Simulation summary

Crystal	Symmetry	Case	Method	DOS within ~0.2 eV of EF [states/eV per atom]
Zr2N	#141	-	GGA-PBEsol	0.409
AgCu5	Cmmm	(010) surface, 5.5 Å film	LDA	0.355